Computed values

| formula | case | method | remark | 0 K dissociation energy [eV] |
|---|---|---|---|---|
| gas-phase dissociation Al(iBu)Cl2⁺ → AlCl2 + iBu⁺ (rearranged) | - | ωB97M-V//ωB97X-D3(BJ) | not checked against measurements | 0.60 |
| the gas-phase dissociation InCl(OH)2⁻ → In(OH)2 + Cl⁻ | - | ωB97M-V//ωB97X-D3(BJ) | not checked against measurements | 1.92 |
| gas-phase dissociation Al(acac)3⁺ → Al(acac)2 + acac⁺ (rearranged) | acac: acetylacetonato | ωB97M-V//ωB97X-D3(BJ) | not checked against measurements | 5.31 |
| the gas-phase dissociation SOF3⁺ → SOF2⁺ + F | - | ωB97M-V//ωB97X-D3(BJ) | not checked against measurements | 4.41 |